Calculated properties

PBEsol on r2SCAN geometries gives a PKA on the Sb sublattice of cubic aluminium antimonide (F-43m, No. 216) (PKA bonded to 4 Al, 144-atom supercell, T = 0 K, recoil about 3° off [111] and 68° from the direction to a bonded neighbor, impact parameter 2.3 Å with the Al atom 4.6 Å ahead, single trajectory at a PKA energy of 13.1 eV) (remark: not checked against measurements) an excess potential energy ΔE_pot over the pristine lattice at the trajectory's highest-energy snapshot of 9.47 eV.

rev-vdW-DF2 gives SiHCl2/Si-terminated CoSi2(111) with an Co precoverage of 5.4 nm⁻² (cell cross-section 1.12 nm^2) an adsorbate net charge from Bader charge analysis of -0.12 e, an adsorbate-induced work function change of 0.19 eV and a top harmonic vibrational frequency of the adsorbed species of 1571 cm⁻¹.

HSE06 ΔSCF on r2SCAN+rVV10 geometries gives a Si atom (in F2Si; bonded to 2 F, and to C and Si of the surface) of reacted SiF2 (turned into CH3F2Si (with CH3 from the slab, on Si)) on α-cristobalite SiO2(101) with 2.4 OSiMe3 and 2.4 OH per nm² (coverage 0.61 per nm²) (remark: not checked against measurements; one of several forms of this termination; other products may be lower) a silicon 2p3/2 core-electron binding energy shift (ΔCEBE) from Si bonded to 2 F in gaseous SiF2 of -3.31 eV.

harmonic transition-state theory on RPBE//rev-vdW-DF2 gives the reaction Ir(EtCp)(cod)* + O* → Ir(cyclo[C(CH2CH2)CHCHCHCH])(cod)* + OH* on Ir(100) (cod: 1,5-cyclooctadiene) (remark: an adsorbate's ring lies on the surface, and has nearly left its metal; a lower path, on which other bonds change too, may exist) a log10 k_b (s⁻¹ per site, unit coverages) at 300 °C of -13.9.

RPBE//rev-vdW-DF2 predicts that the reaction CH3N(CH2)CH2CH(CH3)O* → CH3NCH2CH(CH3)O* + CH2* on Al/Cu-terminated θ-CuAl2(101) (remark: the surface itself rearranges) has an activation energy from the adsorbed reactant of 1.23 eV.

ωB97M-V//r2SCAN+rVV10 gives the reaction Hf(CF3COO)4* → Hf vacancy + Hf(CF3COO)4(g) at a top Hf atom (originally bonded to 6 F; already out on the surface, 6.3 Å from its lattice site) on fluorinated monoclinic HfO2(-111), with 18.3 F per nm² (in a rebuilt form of the surface, 1.31 nm² cell) (remark: not checked against measurements; crowded by its periodic images; includes a rearrangement of the surface; the surface has many rebuilt forms, and lower ones may exist; the surface is metastable, as it has a lower form) a desorption energy (E_des) of the etch product of 5.04 eV.

PBEsol + Landauer transport gives Zn segregated at the fcc Rh Σ5 (310)[001] symmetric tilt GB (substituted for Rh, areal solute concentration 4.38 atoms/nm²) (remark: the same calculation in r2SCAN missed its lab check on pure metals' clean boundaries; may not be converged) a Δγ_GB (specific resistance change from the clean GB) of 0.145 fΩ m², a RA of 0.688 fΩ m², a mean electron reflection probability of 61.8 % and an areal Landauer conductance of 0.8979 ×10¹⁵ S/m².

r2SCAN+rVV10 gives the reaction O-Hf(C5H5)(NMe2)2* + H2O → O-Hf(C5H5)(NMe2)(OH)* + HNMe2 (co-reactant's ligand exchange; following O-H* + HfCp(NMe2)3 → O-Hf(C5H5)(NMe2)2* + HNMe2; the grafted Hf is bonded to two O of the surface) on hydroxylated ZrO2 (monoclinic) (-111), 4.5 bridging OH/nm^2 (periodic surface cell, 1.33 nm²) (remark: this method missed its lab check on barriers; a higher saddle may lie on the way; the barrier may be largely the molecule's release from another site; the path ends above the lowest product, and the step's own rise may be far lower) an energetic span of the reaction path, desorption included (largest rise from any state to a later one) of 1.01 eV.

DD-r2SCAN + one-dimensional multiphonon theory with HSE06 coupling predicts that a native O interstitial paired with W replacing In (O_i–W_In) in monoclinic indium gallium zinc oxide (P2/m, No. 10) (ordered cation arrangement, at the In site with 6 O nearest neighbours, mean distance 2.19 Å, net magnetization 1 μB in charge state +2 and 0 μB in charge state +1, metastable structure in charge state +1) (remark: one charge is never the lowest (negative U); from an extrapolated curve; other routes probably dominate; such values missed their lab check badly, and real capture can be far faster) has a direct multiphonon hole capture cross-section at 300 K, charge state +1 of 7.8e-20 cm².

r2SCAN+rVV10 gives the etch step (*Ge)2GeBr2 → the surface without it + GeBr2(g) (GeBr2 leaving; once the site has reacted with 1 HBr) on H-Ge(100) surface (2×1, 1 H on each dimer atom) (supercell cross-section 1.28 nm²) a ΔZPE of reaction to the separated products of -0.06 eV.

hybrid DFT (HSE06) gives a near-interface Si dangling bond with three O back-bonds at SiO2/Si-strained Si0.75Ge0.25(001) (3.6 Å into the amorphous SiO2 from interface 2, total charge 0, reaction: Si-H + NH3 → Si-NH2 + H2) (remark: one path at one site in one model; an end point may not be fully relaxed; the products have a lower arrangement; not checked against measurements) a reverse energy barrier of 1.64 eV.

DFT-PBEsol predicts that B/F co-substituted rutile TiO2 (1 Ti-site B and 1 O-site F per 16 f.u.) (energetically most favorable arrangement found, stress-free (P1), referred to the ideal rutile cell with a ≤ b) (remark: not checked against measurements; the rutile cell can't hold a distortion that may lower it; the cell is polar, so this may be a frozen ferroelectric's response; undoped rutile TiO2 comes out much too soft; includes local shifts around the defects) has an ionic polarisation using formal charges of 16.0 μC/cm2.

DD-PBE0 on HSE06 geometries predicts that vanadium replacing Si in orthorhombic disilicon dinitride oxide (Cmc21, No. 36) (charge -2, spin 3/2, about C1 symmetry, nucleus: O with 1 Si at 1.57 Å and 1 V at 1.92 Å, 1.92 Å from the atom with the most spin) has a ¹⁷O hyperfine coupling (A_xx + A_yy + A_zz)/3 of 3.23 MHz, a ¹⁷O dipolar hyperfine coupling T (A∥ = a_iso + 2T) of -1.22 MHz, a ¹⁷O C_Q of -2.69 MHz and a net unpaired spin inside the atomic Voronoi polyhedron of 0.054 electrons.

binary-encounter-Bethe (BEB) theory on G0W0 levels//ωB97X-D3(BJ) gives gaseous Ni(MeCp)(allyl) (name: (allyl)(methylcyclopentadienyl)nickel) (remark: not checked against measurements) a total ionization cross section at an incident electron energy of 50 eV of 25.7 Å², a total ionization cross section at an incident electron energy of 70 eV of 27.4 Å², a total ionization cross section at an incident electron energy of 100 eV of 27.0 Å², a total ionization cross section at an incident electron energy of 200 eV of 22.2 Å², a total ionization cross section at an incident electron energy of 500 eV of 13.6 Å² and a total ionization cross section at an incident electron energy of 1000 eV of 8.46 Å².

DD-r2SCAN gives a vacant Al site paired with Sc replacing Al (Va_Al–Sc_Al) in 2H-aluminium nitride (total magnetic moment 2 μB for q = -1 and 1 μB for q = -2) (remark: such values missed their lab check) a lattice relaxation energy in charge state -1, starting from the relaxed structure of charge state -2 of 0.82 eV, an electron–phonon coupling strength (Huang–Rhys factor) in charge state -1, from the geometry of charge state -2 of 13, a ħΩ (charge -1, -1/-2 configuration coordinate) of 56 meV, a lattice relaxation energy in charge state -2, starting from the relaxed structure of charge state -1 of 0.85 eV, an electron–phonon coupling strength (Huang–Rhys factor) in charge state -2, from the geometry of charge state -1 of 13 and a ħΩ (charge -2, -1/-2 configuration coordinate) of 59 meV.

HSE06-D3(BJ)//r2SCAN+rVV10 gives the etch step (*Si)2(*SiCl)SiCl + CF3(g) → (*Si)2SiCl(CF3) + *SiCl• (CF3• breaking the Si-Si dimer bond) on Cl-Si(100) surface (2×1, 1 Cl on each dimer atom) (supercell cross-section 1.18 nm²) (remark: its k-points omit Γ, so the gap may be too wide) a theoretical gap between the highest occupied and lowest unoccupied levels of the thin slab before reaction, including surface states of 1.95 eV, a slab valence band maximum (VBM) including surface states, relative to vacuum, before reaction of -6.55 eV, a slab LUMO energy vs. vacuum before the reaction step of -4.60 eV, a theoretical energy gap E_g of the thin slab with its surface states at the transition state of 1.37 eV and a theoretical thin-slab band gap including surface states with the products adsorbed of 1.45 eV.